First-principles data

| Compound | Symmetry | System | Method | Ionization energy [eV] |
|---|---|---|---|---|
| CaHOF | Pmn21 | (100) surface, 10.6 Å film | DFT-LDA | 6.1 |